At the r2SCAN meta-GGA level, Sc2SO6 in P212121 shows an ε_elec from r2SCAN of 4.31. At the r2SCAN meta-GGA level, magnesium titanium oxide (Mg2TiO4) in C2/m, monoclinic shows an ε_elec from r2SCAN of 3.85.